First-principles data

Calculations on SrAl2SnSi in P3m1 with r2SCAN yield a DOS(EF) (with SOC) of 0.16 per eV per atom.

With r2SCAN, we obtain for Y4Ta2Sn3C3 in C2/c a DOS(EF) (with SOC) of 0.34 per eV per atom.

Calculations on La2YHfP4 in P2/m with r2SCAN yield a DOS(EF) (with SOC) of 0.22 per eV per atom and a spin-orbit-corrected cohesive energy E_coh of 5.63 eV atom⁻¹.

Calculations on MnPd4PtAs in P4/mmm with r2SCAN yield a DOS(EF) (with SOC) of 0.28 per eV per atom.

Calculations on Pt12In3Ge in P4/mmm with r2SCAN yield a DOS(EF) (with SOC) of 0.53 per eV per atom.

Calculations on CaAu2Si2 in P4/nmm with r2SCAN yield a DOS(EF) (with SOC) of 0.34 per eV per atom.

With r2SCAN+rVV10, we obtain for Rb2Hg2PdI4 in I4/mmm a DOS(EF) (with SOC) of 0.14 per eV per atom.

Calculations on PtAl8 in I4/mmm with r2SCAN yield a DOS(EF) (with SOC) of 0.40 per eV per atom and a spin-orbit-corrected cohesive energy E_coh of 3.99 eV atom⁻¹.

Calculations on LaPd2Sn2 in P21/m with r2SCAN yield a DOS(EF) (with SOC) of 0.53 per eV per atom.

Calculations on Sc8GeTe3 in Pm with r2SCAN yield a DOS(EF) (with SOC) of 0.56 per eV per atom.

Calculations on Ta3Mn4Al in P4/mmm with r2SCAN yield a DOS(EF) (with SOC) of 0.38 per eV per atom and a spin-orbit-corrected cohesive energy E_coh of 5.01 eV atom⁻¹.

With r2SCAN, we obtain for Ta3VRu4 in Pmmm a DOS(EF) (with SOC) of 0.66 per eV per atom and a spin-orbit-corrected cohesive energy E_coh of 6.81 eV atom⁻¹.